Simulation summary

Q: What does r²SCAN give for Hf4Fe3Pd (Pmmm)?
A: The net moment is 0.24 μB/atom.

Q: What does GW (G0W0 from r²SCAN) give for strontium orthoborate (R-3c, No. 167)?
A: The computed band gap is 7.38 eV.

Q: What does r²SCAN give for GaTcTi (I4mm, No. 107)?
A: The energy of formation is -0.58 eV/atom.

Task: estimate the r²SCAN result for Pd2Pt4SiY2 (I4/mmm, No. 139).
Answer: states at Fermi level with spin-orbit coupling 0.45 per eV per atom

Task: estimate the r²SCAN result for Al3CuTi4 (Pmma, No. 51).
Answer: field gradient Vzz (Cu) -4.67 ×10²¹ V/m², field gradient's asymmetry (Cu) 0.11, quadrupole coupling size (Cu) 24.9 MHz and highest NQR line (Cu) 12.5 MHz

Task: estimate the r²SCAN result for Bi6O12Ta (R-3, No. 148).
Answer: electrons per atom (filled shells, O 2p) 5.0 and band centre from the Fermi level (filled shells, O 2p) -2.44 eV

Q: What does r²SCAN give for Co2IrNi6 (C2/m, No. 12)?
A: The nearest neighbours (Co–Ni) is 2.44 Å, the nearest neighbours (Ni–Ni) is 2.46 Å and the nearest neighbours (Ni–Ir) is 2.51 Å.

Q: What does r²SCAN give for Zr4Fe2In5 (P2/m)?
A: The electrons per atom (filled shells, In 5p) is 2.2 and the band centre from the Fermi level (filled shells, In 5p) is -2.78 eV.

Task: estimate the r²SCAN result for Au12In3Mg (P4/mmm, No. 123).
Answer: electrons per atom (filled shells, Au 5d) 9.7, band centre from the Fermi level (filled shells, Au 5d) -4.75 eV, electrons per atom (filled shells, In 5s) 1.4, band centre from the Fermi level (filled shells, In 5s) -6.21 eV, electrons per atom (filled shells, In 5p) 2.4 and band centre from the Fermi level (filled shells, In 5p) -4.25 eV

Q: What does HSE give for BiCuNpO6 (P-31c, No. 163)?
A: The computed least direct gap is 1.57 eV.

Q: What does HSE give for Ag2F8SrTi (P2/m, No. 10)?
A: The computed least direct gap is 3.55 eV and the computed band gap with spin-orbit coupling is 3.40 eV.

Task: estimate the HSE result for La3Rh3Te4 (I-43d).
Answer: computed band gap 0.00 eV